According to RPBE//r²SCAN+rVV10, the etch step (*O)3SiF + H(g) → (*O)2SiHF + *O• (H• breaking the Si-O back bond, from the Si side) on α-cristobalite SiO2(101) slab terminated with F at an areal density of 4.9 nm⁻² (1.63 nm² surface cell) (remark: r2SCAN+rVV10 missed its lab check on barriers; a lower path may exist; semilocal DFT tends to lower or remove radicals' barriers; the saddle may be that of another motion) has an activation energy from the adsorbed state of 1.56 eV. According to r²SCAN ΔSCF on r²SCAN+rVV10 geometries, an F atom (in F2N; bonded to N; F-N 1.39 Å) of reacted NF3 (split into F2N (on N) and F (on Hf)) on aminated monoclinic HfO2(001) (bridging NH2: 3.8 nm⁻², bridging OH: 3.8 nm⁻²) (at a coverage of 0.95/nm²) (remark: not checked against measurements; the surface is metastable, as it has a lower form; other products may be lower; less sure, as electrons probably drifted into a level that the hole pulls down) has a chemical shift ΔEb of the fluorine 1s binding energy relative to fluorine bonded to nitrogen in NF3 vapour of -2.54 eV and a final-state relaxation contribution to the F 1s chemical shift from fluorine bonded to nitrogen in the free NF3 molecule of -1.59 eV.